Simulation summary

SbGaNP (Pm, No. 6), +1.5% axial strain in the [001] direction / MACE-MPA-0 (machine-learned potential) / E_strained − E_unstrained 0.568 meV atom⁻¹ / uniaxial tensile stress (negative in compression) 0.664 GPa
Ge₄Si₃ (R3m, No. 160), -3.6% (0001) biaxial strain / GFN1-xTB (tight binding) / E_strained − E_unstrained 31.88 meV atom⁻¹ / mean in-plane normal stress in the tension-positive convention -6.290 GPa
ordered Ge₀.₂₅Si₀.₇₅O₂ (P4̄, No. 81), +2% axial strain in the [100] direction / GGA-PBEsol / E_strained − E_unstrained 0.706 meV atom⁻¹ / uniaxial tensile stress (negative in compression) 1.157 GPa
Ge7Si (P3m1), +2% biaxial strain in the (0001) plane / Tersoff (force field) / E_strained − E_unstrained 10.07 meV atom⁻¹ / mean in-plane normal stress in the tension-positive convention 3.502 GPa
ordered W₀.₅Mo₀.₅N (P3̄m1, No. 164), +3.6% (0001) biaxial strain / SevenNet-l3i5 (machine-learned potential) / E_strained − E_unstrained 36.95 meV atom⁻¹ / mean in-plane normal stress in the tension-positive convention 13.71 GPa
Ti₂CuAl (P4/mmm, No. 123), +1% biaxial strain parallel to (001), zero out-of-plane strain / PET-OMAD-S (machine-learned potential) / E_strained − E_unstrained 1.893 meV atom⁻¹ / mean in-plane normal stress in the tension-positive convention 2.131 GPa
RbMnTe2 (I-4m2), +3% biaxial strain in the (001) plane / GGA-PBEsol (remark: doubtful) / E_strained − E_unstrained 2.904 meV atom⁻¹
rutile GeO₂, +1.6% axial strain in the [100] direction / PET-MAD-S 1.6 (machine-learned potential) / E_strained − E_unstrained 1.617 meV atom⁻¹ / uniaxial tensile stress (negative in compression) 3.352 GPa
Ge₅Si (Imm2, No. 44), -0.5% (001) biaxial strain / SevenNet-0 (machine-learned potential) / E_strained − E_unstrained 0.272 meV atom⁻¹ / mean in-plane normal stress in the tension-positive convention -0.389 GPa
CsPbCl₂Br (P4/mmm, No. 123), +2.4% biaxial strain parallel to (100), zero out-of-plane strain / GGA-PBE / E_strained − E_unstrained 6.923 meV atom⁻¹ / mean in-plane normal stress in the tension-positive convention 1.099 GPa
Pb₃Se₂Te (C2/c, No. 15), -2.4% biaxial strain parallel to (100), zero out-of-plane strain / GGA-PBE / E_strained − E_unstrained 11.81 meV atom⁻¹ / mean in-plane normal stress in the tension-positive convention -2.590 GPa
HfTa₂W₂C₅ (Imm2, No. 44), ε = +2.4% along [010], all other strain components zero / SevenNet-l3i5 (machine-learned potential) / E_strained − E_unstrained 10.52 meV atom⁻¹ / uniaxial tensile stress (negative in compression) 11.96 GPa
LuPdIn (P-62m), +1% biaxial strain in the (0001) plane / PET-MAD-S 1.6 (machine-learned potential) / E_strained − E_unstrained 0.882 meV atom⁻¹ / mean in-plane normal stress in the tension-positive convention 0.727 GPa
YSc3O6 (R3), +4.5% biaxial strain in the (11-20) plane, other dimensions held / GGA-PBE (remark: doubtful) / E_strained − E_unstrained 48.77 meV atom⁻¹
ScPb2NbO6 (Pmm2), +3% shear strain between [010] and [001] / GGA-PBE (remark: doubtful: the cells may differ in a second way, such as a distortion that only some of them made, so their differences needn't come from the stated change) / E_strained − E_unstrained 0.987 meV atom⁻¹ / σ_shear 1.120 GPa
Cu2ZnSnS4 (I-4), -2.4% biaxial strain in the (001) plane, other dimensions held / GGA-PBEsol / E_strained − E_unstrained 13.60 meV atom⁻¹ / mean in-plane normal stress in the tension-positive convention -4.654 GPa